Simulation summary

Crystal; Space group; Case; Method; Remark; Result
Fe2Pt3Ni; P4/mmm; (110) slab, 7.6 Å film; HSE06; doubtful: it includes the strain energy of another functional's geometry; surface energy 1.94 J/m²
AsS2; C2; sheet, 2 layers; HISS; -; mean electron effective mass 0.90 electron masses
HfFePtAl; F-43m; Zn(Al), 1 in 8; r2SCAN; -; "density of states within about 0.4 eV of the Fermi level 0.588 states/eV per atom; spin polarisation near the Fermi level 1.29 %; net spin moment of the cell 7.47 μB; largest spin moment on one atom 1.362 μB"
In3Ga3SeTe5; Cm; Pb substituting for Ga (site 2 of 3), 1 in 9; HSE06+D3(BJ); -; calculated gap between filled and empty levels 0.000 eV
Y3PBi2; P-3m1; (10-10) slab, 7.3 Å film; PBEsol; -; surface energy 1.28 J/m²
YAlO3; Pmc2_1; -; r2SCAN; doubtful; hole mass (harmonic mean over directions) 1.494 m_e
Sc2Ga4AlInO12; C2; -; MACE-MPA-0 (machine-learned potential); -; "shear modulus (Hill average) 68.41 GPa; Young's modulus (Hill average) 178.0 GPa; highest zone-centre vibration of the computed cell 699.1 cm⁻¹; energy of mixing from ScGa2AlO6 and ScGa2InO6 in the C2/c structure 14.72 meV/atom; Poisson's ratio (Hill average) 0.301; longitudinal speed of sound in a polycrystal 6.953 km/s"
Heusler TiCo2Si; -; (110) slab, 8.0 Å film; PBEsol; -; "density of states within about 0.2 eV of the Fermi level 0.793 states/eV per atom; spin polarisation near the Fermi level 0.14 %; largest spin moment on one atom 0.129 μB"
MnP-type WP; Pnma; Pb(W), 1 in 16; AM05; -; density of states within about 0.4 eV of the Fermi level 0.523 states/eV per atom
MgHgS2; Cm; -; PET-MAD-S 1.6 (machine-learned potential); -; formation energy -0.94 eV per atom
WPt12Al3; P4/mmm; Hg(Al) (site 1 of 2), 1 in 6; PBEsol; -; density of states within about 0.4 eV of the Fermi level 0.561 states/eV per atom
2H-SnS2; P-3m1; sheet, 1 layer; r²SCAN+rVV10; -; hole mass (harmonic mean over directions) 0.462 m_e
BaMg2Ga6; Immm; -; AM05; -; density of states within about 0.2 eV of the Fermi level 0.314 states/eV per atom
Pd2SiGe5P4; P1; -; PET-MAD-S 1.6 (machine-learned potential); -; "shear modulus (Hill average) 53.13 GPa; Young's modulus (Hill average) 133.7 GPa; highest zone-centre vibration of the computed cell 382.6 cm⁻¹; energy of mixing from PdSi3P2 and PdGe3P2 in the P1 structure 16.16 meV/atom; Poisson's ratio (Hill average) 0.258; longitudinal speed of sound in a polycrystal 5.472 km/s"
Sr3RuFe2O9; P-3m1; -; HSE06; doubtful; largest spin moment on one atom 3.968 μB
Hf7C3; R-3m; v(Hf)^{×} (site 2 of 4), 30-atom cell, Hf-rich; r²SCAN+SOC; doubtful: it includes the strain energy of another functional's geometry; formation energy 7.64 eV
AgGaP2S6; C2; 2D sheet, 1 layer; N12-SX; -; calculated smallest direct gap 2.635 eV
anti-ThCr2Si2-type La2BiO2; -; Na(La), 1 in 10; PET-MAD-S 1.6 (machine-learned potential); -; substitution energy 3.51 eV
Ru3Rh; P6_3/mmc; Mn(Ru), 1 in 18; vdW-DF2; doubtful: it includes the strain energy of another functional's geometry; substitution energy -0.60 eV
Ag4SnSe5; I4/m; Se(Ag)^{×}, 40-atom cell, from the pure elements; r2SCAN; -; formation energy 0.74 eV
Ga8P3As2Sb3; P3m1; Sn(Ga) (next to 1 P and 3 Sb), 1 in 24; HSE06; -; substitution energy 1.52 eV
In3BN4; P6_3mc; P(N) (site 1 of 2), 1 in 16; HSE06; -; "calculated widest gap near the Fermi level 0.582 eV; calculated gap between filled and empty levels 0.582 eV"
Ti4C3O; Cmmm; B(C) (site 2 of 2), 1 in 12; HSE06; -; density of states within about 0.4 eV of the Fermi level 0.236 states/eV per atom
Cd3Hg2Te5; Cm; Te(Hg)^{×} (site 2 of 2), 30-atom cell, from the pure elements; r²SCAN+D4; doubtful: it includes the strain energy of another functional's geometry; formation energy 1.62 eV
TiNb2Mo4Al; R-3m; Re substituting for Mo (14-fold site), 1 in 16; r2SCAN; -; density of states within about 0.4 eV of the Fermi level 0.903 states/eV per atom
ScPo; P6_3/mmc; (11-20) slab, 8.0 Å film; PBEsol; -; surface energy 0.54 J/m²
AuCuIn; -; (001) slab, about 14 Å thick (on the ordered crystal's own axes), with Al for the outermost In; r2SCAN; -; work function 4.66 eV
Co2Ni7PtPd2; I4mm; -; r2SCAN; -; formation energy 0.00 eV per atom
Pb6STe4Se; Cm; -; r2SCAN; doubtful; hole mass (harmonic mean over directions) 0.150 m_e
GeCu2O4; Fddd; Li(Ge), 1 in 4; BEEF-vdW; not the ground state; "density of states within about 0.4 eV of the Fermi level 0.455 states/eV per atom; spin polarisation near the Fermi level 16.13 %; net spin moment of the cell 4.954 μB; largest spin moment on one atom 0.369 μB"
Hf3Sb; I-4; -; TM; -; density of states within about 0.4 eV of the Fermi level 0.686 states/eV per atom
Y2Pt3ZnGa4; C222; Cu(Pt) (4-fold site), 1 in 9; optB88-vdW; doubtful: it includes the strain energy of another functional's geometry; substitution energy 1.27 eV